First-principles data

Calculations on bulk layered hexagonal (P63/mmc) ZnO with r²SCAN+rVV10 (remark: not checked against measurements) yield a volume per cation of 22.49 Å³ and a total energy with respect to the bulk wurtzite structure (space group P63mc) of 106.9 meV per cation.